| compound | symmetry | theory | result |
|---|---|---|---|
| PuKCs2O5 | Immm | r2SCAN shifted to the HSE06 gap | onset of direct absorption at 1 per μm 3.35 eV; calculated onset above band gap 0.22 eV; onset of direct absorption at 10 per μm 3.47 eV; direct absorption at 589 nm 0.00 per μm; efficiency of an ideal solar cell 0.5 μm thick by direct absorption 2.0 % |
| Zn9AgRh2 | P4/mmm | r2SCAN | bulk modulus 130 GPa |
| InK6S4Cl | P63mc | r2SCAN+rVV10 | electrons per atom (filled shells, K 3p) 6.0; band centre from the valence band top (filled shells, K 3p) -12.82 eV; electrons per atom (filled shells, In 5s) 0.9; band centre from the valence band top (filled shells, In 5s) -5.41 eV; electrons per atom (filled shells, In 5p) 1.7; electrons per atom (filled shells, S 3p) 5.1 |
| PrRh2B2C | I4/mmm | r2SCAN | permittivity at 633 nm (ε1) 4.4; permittivity at 633 nm (ε2) 17 |
| ZnPt9Sb2 | P4/mmm | r2SCAN | plasma frequency 2.34 eV; rms Fermi velocity 2.96 ×10⁵ m/s; resistivity times mean free path 28.8 ×10⁻¹⁶ Ω m²; lowest plasma frequency 2.02 eV; highest plasma frequency 2.48 eV; resistivity times mean free path along best axis 26.1 ×10⁻¹⁶ Ω m² |
| C16H30Al2N2O2 | P-1 | r2SCAN+rVV10 | bulk modulus 12 GPa |
| Ga3ZnSr | I-4m2 | r2SCAN | quadrupole coupling size (Zn) 12.7 MHz; highest NQR line (Zn) 3.80 MHz |
| AuCa3 | Pnma | r2SCAN | resistivity times mean free path along worst axis 26.6 ×10⁻¹⁶ Ω m² |